Simulation summary

HSE06 gives ScSeF in P4/nmm, No. 129 a density of 5.236 g/cm³, a mean distance to the nearest neighbour of 2.476 Å, a lattice constant a of 3.636 Å, a lattice constant c of 6.859 Å and a mean distance from Se to its 13 nearest neighbours of 3.005 Å.
r2SCAN predicts that In$_{4}$AuAg in P4/mbm, No. 127 ((2,2) superlattice) has a density of 9.484 g/cm³, a mean distance to the nearest neighbour of 2.906 Å, a lattice constant a of 6.872 Å, a lattice constant c of 11.33 Å, a mean distance from Ag to its 10 nearest neighbours of 2.935 Å and a mean distance from Au to its 10 nearest neighbours of 2.939 Å.
r2SCAN predicts that ordered TaAs$_{0.5}$P$_{0.5}$ in Cm, No. 8 has a density of 11.72 g/cm³, a mean distance to the nearest neighbour of 2.546 Å, a lattice constant a of 12.05 Å, a lattice constant b of 3.378 Å, a lattice constant c of 6.781 Å and a β of the conventional cell of 106.2 °.
r2SCAN gives Ru$_{5}$Cr in P4/mmm, No. 123 a density of 11.61 g/cm³, a mean distance to the nearest neighbour of 2.629 Å, a lattice constant a of 2.668 Å, a lattice constant c of 11.19 Å and a mean distance from Ru to its 12 nearest neighbours of 2.667 Å.
HSE06 gives BSiGeAs in P-4, No. 81 ((2,2) superlattice) a density of 4.570 g/cm³, a mean distance to the nearest neighbour of 2.141 Å, a lattice constant a of 5.157 Å, a lattice constant c of 10.19 Å, a mean distance from Si to its 2 nearest neighbours of 2.033 Å and a mean distance from Ge to its 2 nearest neighbours of 2.081 Å.
r2SCAN predicts that BiLuYO$_{2}$ in Cmme, No. 67 ((2,2) superlattice) has a density of 8.540 g/cm³, a mean distance to the nearest neighbour of 2.440 Å, a lattice constant a of 5.417 Å, a lattice constant b of 13.36 Å, a lattice constant c of 10.86 Å and a mean distance from Y to its 4 nearest neighbours of 2.227 Å.
r2SCAN predicts that PbSnCo in P4/nbm, No. 125 ((2,2) superlattice) has a density of 11.01 g/cm³, a mean distance to the nearest neighbour of 2.734 Å, a lattice constant a of 6.439 Å, a lattice constant c of 11.20 Å, a mean distance from Sn to its 15 nearest neighbours of 3.184 Å and a mean distance from Pb to its 15 nearest neighbours of 3.247 Å.
r2SCAN gives AuCdPd$_{4}$W$_{2}$ in R-3m, No. 166 ((2,2) superlattice) a density of 14.42 g/cm³, a mean distance to the nearest neighbour of 2.758 Å, a lattice constant a of 2.825 Å, a lattice constant c of 110.3 Å, a mean distance from Au to its 12 nearest neighbours of 2.863 Å and a mean distance from Cd to its 12 nearest neighbours of 2.858 Å.
r2SCAN+rVV10 predicts that Sn2Zn2TeSSe2 in P3m1 (2 + 2 superlattice) has a density of 5.144 g/cm³, a mean distance to the nearest neighbour of 2.568 Å, a lattice constant a of 3.997 Å, a lattice constant c of 32.01 Å, a mean distance from S to its 3 nearest neighbours of 2.327 Å and a mean distance from Te to its 3 nearest neighbours of 2.514 Å.
r2SCAN predicts that NaBC in P6$_{3}$/mmc, No. 194 has a density of 2.682 g/cm³, a mean distance to the nearest neighbour of 1.959 Å, a lattice constant a of 2.808 Å, a lattice constant c of 8.306 Å and a mean distance from Na to its 12 nearest neighbours of 2.634 Å.
r2SCAN predicts that Zn$_{4}$HgCdSe$_{2}$Te$_{4}$ in C222, No. 21 ((1,1) superlattice) has a density of 6.648 g/cm³, a mean distance to the nearest neighbour of 2.650 Å, a lattice constant a of 4.250 Å, a lattice constant b of 7.435 Å, a lattice constant c of 19.65 Å and a mean distance from Cd to its 4 nearest neighbours of 2.835 Å.
r2SCAN predicts that Y4PTeSe2 in P2/m has a density of 5.558 g/cm³, a mean distance to the nearest neighbour of 2.855 Å, a lattice constant a of 7.106 Å, a lattice constant b of 4.108 Å, a lattice constant c of 7.284 Å and a β of the conventional cell of 109.2 °.
PBEsol gives CuCo$_{3}$ in Imm2, No. 44 a density of 9.416 g/cm³, a mean distance to the nearest neighbour of 2.439 Å, a lattice constant a of 2.478 Å, a lattice constant b of 8.038 Å, a lattice constant c of 4.257 Å and a mean distance from Co to its 12 nearest neighbours of 2.465 Å.
HSE06 gives ordered Zr$_{0.5}$Ti$_{0.5}$O$_{2}$ in I-4m2, No. 119 ((1,1) superlattice) a density of 4.402 g/cm³, a mean distance to the nearest neighbour of 1.977 Å, a lattice constant a of 3.882 Å, a lattice constant c of 10.17 Å, a mean distance from Ti to its 6 nearest neighbours of 1.971 Å and a mean distance from Zr to its 6 nearest neighbours of 2.074 Å. In the lab, Zr0.5Ti0.5O2 (orthorhombic, Pbcn) shows a density of 5.15 g/cm³ (theoretical density from unit cell).
HSE06 predicts that Tl2Ag2SeS in P21/m (2 + 2 superlattice) has a density of 7.970 g/cm³, a mean distance to the nearest neighbour of 2.864 Å, a lattice constant a of 8.365 Å, a lattice constant b of 4.279 Å, a lattice constant c of 8.564 Å and a β of the conventional cell of 90.92 °.
HSE06 predicts that ordered Ba$_{0.5}$Sr$_{0.5}$O$_{2}$ in C2/m, No. 12 ((1,1) superlattice) has a density of 5.223 g/cm³, a mean distance to the nearest neighbour of 1.861 Å, a lattice constant a of 7.760 Å, a lattice constant b of 3.658 Å, a lattice constant c of 7.368 Å and a β of the conventional cell of 118.5 °.
HSE06 predicts that AgAl2S3Br in Cm has a density of 3.331 g/cm³, a mean distance to the nearest neighbour of 2.288 Å, a lattice constant a of 12.66 Å, a lattice constant b of 3.696 Å, a lattice constant c of 7.278 Å and a β of the conventional cell of 98.29 °.
r2SCAN gives ZnMgC$_{3}$ in P2/c, No. 13 ((2,2) superlattice) a density of 3.412 g/cm³, a mean distance to the nearest neighbour of 1.649 Å, a lattice constant a of 5.753 Å, a lattice constant b of 7.366 Å, a lattice constant c of 6.358 Å and a β of the conventional cell of 114.7 °.
r2SCAN predicts that BiSc$_{3}$SeS in Pmmm, No. 47 ((1,1) superlattice) has a density of 5.771 g/cm³, a mean distance to the nearest neighbour of 2.699 Å, a lattice constant a of 3.925 Å, a lattice constant b of 5.645 Å, a lattice constant c of 11.82 Å and a mean distance from S to its 6 nearest neighbours of 2.731 Å.
r2SCAN gives germanium carbide (GeC) in Cmmm, No. 65 a density of 4.339 g/cm³, a mean distance to the nearest neighbour of 1.656 Å, a lattice constant a of 3.999 Å, a lattice constant b of 9.900 Å, a lattice constant c of 3.273 Å and a mean distance from Ge to its 2 nearest neighbours of 1.964 Å.
r2SCAN gives Mo$_{6}$Nb$_{4}$TiTa in Cmmm, No. 65 ((2,2) superlattice) a density of 9.844 g/cm³, a mean distance to the nearest neighbour of 2.771 Å, a lattice constant a of 4.541 Å, a lattice constant b of 13.62 Å, a lattice constant c of 12.83 Å and a mean distance from Ti to its 8 nearest neighbours of 2.780 Å.
r2SCAN gives AuAgC$_{2}$O$_{6}$ in R-3, No. 148 ((1,1) superlattice) a density of 6.087 g/cm³, a mean distance to the nearest neighbour of 1.494 Å, a lattice constant a of 4.973 Å, a lattice constant c of 16.23 Å, a mean distance from Ag to its 6 nearest neighbours of 2.338 Å and a mean distance from Au to its 6 nearest neighbours of 2.277 Å.
r2SCAN predicts that AlB2-type zirconium boride has a density of 6.073 g/cm³, a mean distance to the nearest neighbour of 2.069 Å, a lattice constant a of 3.168 Å, a lattice constant c of 3.551 Å and a mean distance from Zr to its 12 nearest neighbours of 2.549 Å. In the lab, it shows a density of 6.09 g/cm³ (hexagonal, from X-rays) and a = 3.162, c = 3.523 Å (AlB2 type).
r2SCAN gives NbIr3 in P63/mmc a density of 18.69 g/cm³, a mean distance to the nearest neighbour of 2.739 Å, a lattice constant a of 5.550 Å, a lattice constant c of 4.461 Å and a mean distance from Nb to its 12 nearest neighbours of 2.768 Å. When NbIr3 (L12, Pm-3m) is measured, the density is 18.8 g/cm³.